With DFT (r2SCAN), we obtain for La3YAl8 (P3m1) an electrons per atom (filled shells, La 5d) of 2.4, a band centre from the Fermi level (filled shells, La 5d) of -1.97 eV, an electrons per atom (filled shells, La 4f) of 0.2, a band centre from the Fermi level (filled shells, La 4f) of -1.26 eV, an electrons per atom (filled shells, Y 4d) of 2.1 and a band centre from the Fermi level (filled shells, Y 4d) of -1.78 eV.
With DFT (r2SCAN), we obtain for Ca₂InO₆Ru (#12) an elastic constant (C11) of 263 GPa, an elastic constant (C12) of 91.2 GPa, an elastic constant (C13) of 136 GPa, an elastic constant (C22) of 259 GPa, an elastic constant (C23) of 126 GPa and an elastic constant (C33) of 272 GPa.
Calculations on CaSe₆Sr₅ (#12) with r2SCAN+rVV10 yield a field gradient Vzz (Ca) of -0.063 ×10²¹ V/m², a field gradient's asymmetry (Ca) of 0.58, a quadrupole coupling size (Ca) of 0.062 MHz and a highest NQR line (Ca) of 0.013 MHz.
With DFT (r2SCAN), we obtain for NbNi₂Rh₆ (#12) a quadrupole coupling size (Ni) of 3.60 MHz and a highest NQR line (Ni) of 1.91 MHz.
Calculations on GaNSc₃ (#221) with DFT (r2SCAN) yield an interband ε2 (0.5 eV) of 0.00, an interband ε2 (0.75 eV) of 0.00, an interband ε2 (1 eV) of 0.06, an interband ε2 (1.25 eV) of 7.2, an interband ε2 (1.5 eV) of 17 and an interband ε2 (2 eV) of 23.
Calculations on MgTi2Ir2 (P4/mbm) with DFT (r2SCAN) yield an electrons per atom (filled shells, Ti 3d) of 2.9, a band centre from the Fermi level (filled shells, Ti 3d) of -2.47 eV, an electrons per atom (filled shells, Ir 5d) of 8.1 and a band centre from the Fermi level (filled shells, Ir 5d) of -3.27 eV.
Calculations on P₇Ta₁₂ (#174) with DFT (r2SCAN) yield a theoretical band gap of 0.00 eV.
With DFT (r2SCAN), we obtain for CuNi₂Pt (#119) a plasma frequency of 5.60 eV, a rms Fermi velocity of 4.22 ×10⁵ m/s, a resistivity times mean free path of 9.09 ×10⁻¹⁶ Ω m², a lowest plasma frequency of 5.26 eV, a highest plasma frequency of 5.77 eV and a resistivity times mean free path along best axis of 8.39 ×10⁻¹⁶ Ω m².